Simulation summary

| Compound | Symmetry | Case | Functional | Remark | Result |
|---|---|---|---|---|---|
| BP/WSSe bilayer with BP on top and WSSe ordered Se-W-S from the bottom, in AbA Ac stacking | - | stacking order: bottom → top, anions: uppercase, in-plane lattices: strained to match | r2SCAN+rVV10 | not checked against measurements | energy vs. the AbA Ba stacking 27.04 meV per unit cell; interlayer separation measured between the facing planes of atoms 3.771 Å; change in electrostatic potential from the bottom vacuum to the top vacuum -642.5 mV |
| TiN(111) with NH adsorbed at 100% of the lattice positions that the next N atoms would occupy | - | Cl atom (bonded to Ti of the surface; accepting an H bond from N; one of 2 alike) of reacted Cl2 (split into 2 × Cl (on Ti)), surface coverage 1.08 nm⁻² | r2SCAN ΔSCF on r2SCAN+rVV10 geometries | not checked against measurements; an idealized termination; other products may be lower | Cl 2p3/2 XPS BE shift (ref. Cl bonded to Cl in Cl<sub>2</sub> gas, adsorbate-free surface WF added) -7.44 eV; Cl 2p3/2 BE shift due to initial-state effects (reference: Cl attached to one Cl in an isolated Cl<sub>2</sub> molecule, after addition of the work function of the surface without adsorbate) -4.73 eV; final-state term of the Cl 2p3/2 CLS (ref. Cl bound to Cl in gas-phase Cl<sub>2</sub>, adsorbate-free surface WF added) -2.71 eV |
| baddeleyite (zirconia) | - | Ta-Y pair (Ta<sub>Zr</sub>–Y<sub>Zr</sub>), lowest-energy configuration for each charge state | HSE | the supercell may bias an open shell's anisotropy; not checked against measurements | (+1/0) charge transition level above the VBM at -1.5% hydrostatic volume change 0.366 eV; (+1/0) charge transition level above the VBM at +1.5% hydrostatic volume change 0.387 eV; thermodynamic transition level ε(+1/0) relative to the valence band maximum under -2% biaxial strain in the (001) plane 0.392 eV; thermodynamic transition level ε(+1/0) relative to the valence band maximum under +2% biaxial strain in the (001) plane 0.400 eV; Fermi level above E<sub>V</sub> at which the stable charge state changes between +1 and 0, at -1% strain under uniaxial stress along [100] 0.375 eV; Fermi level above E<sub>V</sub> at which the stable charge state changes between +1 and 0, at +1% strain under uniaxial stress along [100] 0.365 eV |
| Si on Ga's site with added H near the interface of Al2O3 on cation-terminated In0.5Ga0.5As(001) | - | d = 3.7 Å into In<sub>0.5</sub>Ga<sub>0.5</sub>As, measured from interface 1 (Al<sub>2</sub>O<sub>3</sub> on the upper, cation-terminated (001) face of In<sub>0.5</sub>Ga<sub>0.5</sub>As) | r²SCAN | one site in one model; includes a wider rearrangement of the stack; not checked against measurements | E<sub>b</sub>(H) at constant q = 0 (vs. free H atom, E<sub>b</sub> > 0 means bound) 2.30 eV |
| Pca2_1 Hf<sub>0.5</sub>Zr<sub>0.5</sub>O<sub>2</sub>(001) ferroelectric capacitor with HfN(110) top and bottom electrodes in short circuit | - | 8 cation planes thick, ordered alloy, rock-salt HfN strained to fit the film, abrupt single-domain model, polarization counted from cubic fluorite, at the interface that the polarization points away from | r2SCAN+rVV10 | not checked against measurements; the electrode is strained by up to 5.1%; the film reconstructed here | distance between the film's outermost cation plane and the first electrode plane 2.89 Å; buckling of the first electrode layer 0.35 Å; total Bader charge in the interface-side half of the electrode slab 3.29 e/nm²; average net charge on the film's outermost oxygen atoms from Bader analysis -1.37 e; maximum O–cation rumpling at the film's termination (positive for O outward) 1.41 Å |
| carbon | #227 | O-Sn pair (O<sub>C</sub>–Sn<sub>C</sub>), lowest-energy configuration for each charge state | DD-r2SCAN | - | (+/0) CTL above the VBM 1.72 eV; dε(+1/0)/dP, referenced to the VBM -2 meV/GPa; pressure coefficient of the depth of the (+1/0) charge transition level below the conduction band edge 7 meV/GPa |
| wet-etch step in which H<sub>3</sub>PO<sub>4</sub> in water breaks the Sc-O bond of the Sc<sub>2</sub>O<sub>3</sub> cluster model ScCl<sub>2</sub>(H<sub>2</sub>O)-OSc(OH)<sub>2</sub>(H<sub>2</sub>O) | - | microsolvated by 3 extra waters, 1 mol/L etchant, metal binds the entering ligand first | PBE0-D3(BJ)/SMD//B3LYP-D4 | this method missed its lab check; includes the metal's uptake of water; the metal may hold too few waters; forms with a further bridge, which can be much lower, were left out | Gibbs free energy of association of the separated reactants into the reactant complex at 25 °C -101.4 kJ/mol; Gibbs free energy of the first transition state (Sc-O bond formation) relative to the separated reactants at 25 °C -88.5 kJ/mol; ΔG(INT1) at 25 °C relative to separated reactants (scissile bond intact, incoming non-water ligand coordinated to the metal) -139.6 kJ/mol; ΔG(separated reactants → Int2) at 25 °C, with the bond still intact and a new ligand other than water on the metal -111.2 kJ/mol; relative Gibbs energy of TS3 (Sc-O scission, 25 °C, separated reactants = 0) -101.3 kJ/mol; ΔG(separated reactants → product complex) at 25 °C -117.2 kJ/mol |
| HfO<sub>2</sub>:Eu (Pca2₁, 18.8% cation-site substitution, 4.69% of O sites vacant for charge balance) | - | no applied stress, one SQS realization with cell contents Hf<sub>26</sub>Eu<sub>6</sub>O<sub>61</sub> | GGA-PBEsol | not checked against measurements; the polar phase is strongly distorted; a more distorted form of the stress-free polar phase is lower | mean high-frequency relative permittivity 4.96 |
| α-cristobalite SiO2(101) with 4.9 single silanols per nm² | - | band of the antisymmetric Si-C stretch of CH3 bonded to Si (mixed with the motion of the slab's own bonds; rock of CH3 bonded to Si; 2 modes per cell) at the reacting site before the step O-SiMe3* + SiCl4 → O-SiCl3* + SiMe3Cl (earlier: SiMe3(NMe2) binds at O-H and loses NMe2 as HNMe2), 1.6 nm² cell | rev-vdW-DF2 | not checked against measurements; less sure, as it couples to atoms that were held | infrared band strength per cell for out-of-plane polarisation 0.1 km/mol |
| aluminum nitride | - | N-site P (P<sub>N</sub>), total spin moment of 0 μB in the +2 charge state and 1 μB in the +1 charge state, with a metastable structure in the +2 charge state | r²SCAN | one charge would lose its carrier to a band; such energies were too low in their lab check | vertical optical emission energy, conduction band to defect, charge +2 before capture 1.94 eV; vertical optical ionization energy, hole to the valence band, initial charge state +2 2.96 eV |
| clean Mo(110) surface | - | band of the C-C stretch of CH3 bonded to C (mixed with the C-C stretch of C bonded to three C and Ru; the lower in wavenumber of 2 such; one mode per cell) at the reacting site after the step Ru(dmbd)(CO)3 → Ru(dmbd)(CO)2* + CO* (dmbd = 2,3-dimethylbutadiene), slab model with a cell area of 1.1 nm² | rev-vdW-DF2 | not checked against measurements; the product may have lower forms | infrared band strength per cell for out-of-plane polarisation 2.0 km/mol |
| CuCl(110) | - | ligand transfer Cl* + HCOOH → HCOO* + HCl, which hands HCOO to a top Cu atom (originally bonded to 3 Cl), in-plane supercell area: 1.60 nm2 | r2SCAN+rVV10 | this method missed its lab check on barriers; a lower path may exist; the whole slab distorted, so it may not be the real surface | ΔE‡ relative to the adsorbed state 1.26 eV; transition-state energy relative to the separated reactants 0.57 eV; barrier for the reverse step, starting from the adsorbed products 0.34 eV |
| GaAs (F-43m) with F on 3.12% of the As sites (6.9×10²⁰ cm⁻³) | - | periodic array of neutral dopants, at the undoped r2SCAN lattice, site symmetry mm2, no spin-orbit coupling | HSE06 on r2SCAN geometries | not checked against measurements; other states lie between the host-like edges | theoretical doped-minus-undoped band gap difference using the host-like band edges 0.195 eV; theoretical minimum filled-to-empty band gap E<sub>gap</sub> of the doped material across the Brillouin-zone sampling points 1.345 eV |
| non-crystalline In-Ga oxide of metal composition In:Ga = 3:1 | - | O atom (bonded to 3 In and 1 Ga; 3.04 Å from the defect) at interstitial H (charge -1; as a hydroxyl; nearest metals Ga at 2.4 Å, In at 2.6 Å, In at 2.7 Å, In at 2.8 Å and In at 2.9 Å) | LAK on r2SCAN geometries | such values missed their lab check; a learned potential made the glass; metals trap two of the electrons, and in HSE06 such forms are almost never as stable as charge +1; includes a lasting rearrangement of the glass | ¹⁷O quadrupole coupling constant (C_Q) -2.59 MHz |
| amorphous In-Ga-Zn-O (In:Ga:Zn = 2:1:3) | - | O atom (bonded to 2 Ga and 1 Zn; 3.60 Å from the defect) at interstitial H (charge -1; as a hydroxyl; nearest metals Zn at 2.5 Å, Zn at 2.5 Å, In at 2.7 Å, Ga at 2.7 Å and Zn at 3.2 Å) | r²SCAN | such values missed their lab check; a learned potential made the glass; it may ionize in a larger cell; metals trap two of the electrons, and in HSE06 such forms are almost never as stable as charge +1 | ¹⁷O quadrupole coupling constant (C_Q) 5.73 MHz; asymmetry η<sub>Q</sub> of the quadrupole coupling tensor 0.39 |
| rutile TiO2 | P42/mnm | Pt on Ti's site, charge -1, spin 1/2, about D2h symmetry, nucleus: O with 3 Ti at 1.95 Å, 4.55 Å from the atom with the most spin, mean of 2 alike | PBEsol on HSE06 geometries | - | ¹⁷O Fermi contact term -1.50 MHz; A<sub>dip</sub>(¹⁷O) (A∥ = A<sub>iso</sub> + 2A_dip) -1.30 MHz; nuclear quadrupole coupling constant of ¹⁷O 0.86 MHz; atomic spin population (Voronoi partitioning) 0.009 electrons |
| C vacancy with added 2 H near the interface of SiO2 on the polar faces of 4H-SiC | - | 3.8 Å into the 4H-SiC from its (0001) silicon-face interface with SiO<sub>2</sub> (interface 1) | TASK | one site in one model; the same calculation in HSE06 missed its lab check | Fermi level above the 4H-SiC VBM at which charge states +2 and +1 have equal formation energy 1.15 eV; Fermi level above the 4H-SiC VBM at which charge states +1 and 0 have equal formation energy 1.28 eV; Fermi level above the 4H-SiC VBM at which charge states 0 and -2 have equal formation energy 2.71 eV |
| the gas-phase protolysis Pt(acac)2 + HN(CH3)2 → Pt(N(CH3)2)(acac) + Hacac | - | Hacac: acetylacetone (enol), acac: acetylacetonate | PBE0-D3(BJ)//ωB97X-D3(BJ) | the same calculation in ωB97M-V missed its lab check on transition metals' reaction enthalpies; a species has a lower, rearranged form | ΔH<sub>rxn</sub> at 298 K 132.2 kJ/mol |
| melt-quenched amorphous InGaZnO<sub>4</sub> (quench rate 3 K/ps) | - | Ga atom (bonded to 4 O; 2.89 Å from the defect) at an O vacancy with one H 2.3 Å away (charge -1; as H on metal; the missing O was bonded to 2 In and 1 Ga; the metals nearest to the vacant site are Ga at 1.4 Å, In at 1.8 Å, In at 2.2 Å, Ga at 3.3 Å and Zn at 3.5 Å) | r²SCAN | such values missed their lab check; a learned potential made the glass; metals trap two of the electrons, and in HSE06 such forms are almost never as stable as charge +1 | ⁷¹Ga quadrupolar coupling constant C_Q 12.1 MHz; asymmetry η<sub>Q</sub> of the quadrupole coupling tensor 0.63 |
| luzonite Ga3AlAs4 | P-43m | Sb on Ga's site, an ordered alloy | HSE | - | (2+/+) CTL above the VBM 0.82 eV; (2+/+) CTL below the CBM 0.85 eV; (+/0) CTL above the VBM 1.20 eV; (+/0) CTL below the CBM 0.47 eV |
| SiH2I2 adsorbed on Ge(100)-(2×1), with one OH and one H on each dimer, and every OH on the same side of the row | - | coverage 0.78 per nm², intact | r2SCAN+rVV10 | at best metastable, as a reacted form is lower in r2SCAN+rVV10 | net charge of the adsorbed species by Bader partitioning 0.06 e; vacuum-level change caused by the adsorbate 0.73 eV |
| non-crystalline In-Zn oxide of metal composition In:Zn = 1:2 | - | O atom (bonded to 2 In and 2 Zn; 3.95 Å from the defect) at an O vacancy (charge +2; the missing O was bonded to 1 In and 3 Zn; nearest metals Zn at 1.6 Å, Zn at 2.2 Å, Zn at 2.2 Å, In at 3.2 Å and In at 3.3 Å) | r²SCAN | such values missed their lab check; a learned potential made the glass; includes a lasting rearrangement of the glass | ¹⁷O quadrupole coupling constant (C_Q) -1.71 MHz; asymmetry η<sub>Q</sub> of the quadrupole coupling tensor 0.12 |
| O-covered NiAl(100) surface with Al termination (atomic O adlayer) | - | periodic surface cell of 1.0 square nanometres | optB88-vdW//rev-vdW-DF2 | not checked against measurements; the surface itself rearranges; lies above a mixture of thinner and denser layers in rev-vdW-DF2 | adlayer formation energy per adsorbate at 6.0/nm², with gas-phase O<sub>2</sub> as the reference state -4.62 eV |
| non-crystalline Ga-Zn oxide of metal composition Ga:Zn = 2:1 | - | Ga atom (neighbours O at 1.80, 1.81, 1.90 and 1.96 Å; nearest metal Zn at 2.89 Å; 4.81 Å from the defect) at an O vacancy (charge +1; the missing O was bonded to 2 Ga and 1 Zn; nearest metals Ga at 1.7 Å, Zn at 2.3 Å, Ga at 3.1 Å, Ga at 3.3 Å and Ga at 3.4 Å) | LAK on r2SCAN geometries | not checked against measurements; a learned potential made the glass; it may ionize in a larger cell; the isotropic part lacks core polarization; this form is never the stable one in HSE06 | isotropic average Tr(A)/3 of the ⁶⁹Ga hyperfine tensor 57.7 MHz; principal value of A(⁶⁹Ga) with the smallest magnitude 56.6 MHz; principal value of A(⁶⁹Ga) with the second-largest magnitude 56.8 MHz; principal ⁶⁹Ga HFCC (largest in magnitude) 59.9 MHz |
| silicon | - | Ga-Zn pair (Ga<sub>Si</sub>–Zn<sub>Si</sub>), total magnetic moment 1 μB for q = 0 and 0 μB for q = -1 | HSE | such values missed their lab check | ΔE<sub>rel</sub> at q = 0, initial geometry q = -1 0.05 eV; Huang–Rhys S of the final charge state 0 after a vertical transition at the geometry of charge state -1 2.3; ħω_eff, charge state q = 0, along the 0/-1 configuration coordinate 22 meV; ΔE<sub>rel</sub> at q = -1, initial geometry q = 0 0.09 eV; Huang–Rhys S of the final charge state -1 after a vertical transition at the geometry of charge state 0 3.4; ħω_eff, charge state q = -1, along the 0/-1 configuration coordinate 26 meV |
| regular Si atom (as a self-trapping site) near the interface of amorphous HfO2 on amorphous SiO2 | - | z = 2.9 Å into a-SiO<sub>2</sub> (z = 0 at interface 1), bonding neighbors: 4 O | HISS | one site in one model; shallow levels aren't counted | charge state stable throughout the band gap of amorphous HfO<sub>2</sub> 0.00 e |
| non-crystalline In-Zn oxide of metal composition In:Zn = 2:1 | - | O atom (bonded to 2 In and 1 Zn; to 3 In and 1 Zn without the defect; 3.73 Å from the defect) at interstitial H (charge +1; as a hydroxyl; nearest metals Zn at 2.5 Å, In at 2.6 Å, In at 2.6 Å, Zn at 2.7 Å and In at 2.8 Å) | r²SCAN | such values missed their lab check; a learned potential made the glass | ¹⁷O quadrupole coupling constant (C_Q) 3.80 MHz; asymmetry η<sub>Q</sub> of the quadrupole coupling tensor 0.22 |
| bare Rh(111) | - | Cl atom (bonded to Si) of intact adsorbed SiMeCl3, coverage 1.01 per nm² | r2SCAN+rVV10 | at best metastable, as a reacted form is lower | length of the Cl–Si bond 2.03 Å; vertical distance above the highest heavy atom of the adsorbate-free surface 5.5 Å |
| I loss from SiIOCH(CH<sub>3</sub>)<sub>2</sub>* to give SiOCH(CH<sub>3</sub>)<sub>2</sub>* and I* on Si-terminated C49-TiSi<sub>2</sub>(021) (a axis shortest, b axis longest) | - | - | harmonic transition-state theory on RPBE//rev-vdW-DF2 | the surface itself rearranges; no saddle, as the path falls straight to the products | log10 of the forward rate constant in s⁻¹ at 200 °C 10.0; log10 of the forward rate constant in s⁻¹ at 300 °C 10.5; log10 of the forward rate constant in s⁻¹ at 400 °C 10.8; log10 of the reverse rate coefficient in s⁻¹ per surface site at 300 °C, for unit coverages of the reacting species 4.4 |
| adsorbed magnesium cluster of 3 atoms on clean RuO<sub>2</sub>(110) | - | unreacted on the surface | GGA-PBEsol | the same calculation in r2SCAN+rVV10 missed its lab check; rests on an intact structure that is metastable against reacting with the surface; the slab's magnetism may be an artefact | relative energy of the upright or heaped isomer with respect to the flat-lying isomer 2.33 eV |
| CH<sub>3</sub>CHCH<sub>2</sub>* dissociation to CH<sub>2</sub>CHCH<sub>2</sub>* and H* on the Al/Rh-terminated RhAl(110) surface at a preadsorbed Al(CH<sub>3</sub>) coverage of 5.9 nm⁻² | - | periodic surface cell of 1.01 square nanometres | rev-vdW-DF2 | the layer rearranges into a higher form than its reference, and a lower one may exist | breaking C-H bond distance at the TS 1.62 Å; rigid-slab imaginary frequency at the first-order saddle point, given as a positive number 771 cm^-1; net Bader charge of the adsorbate at the transition state -0.28 e; ZPE(TS) − ZPE(reactant state) -0.17 eV |
| non-crystalline Ga-Zn oxide of metal composition Ga:Zn = 1:1 | - | O atom (bonded to 2 Ga and 1 Zn at 1.84 to 2.04 Å), no defects, quench #3 | r2SCAN with semicore states | such values missed their lab check; a learned potential made the glass | ¹⁷O quadrupole coupling constant (C_Q) 5.51 MHz |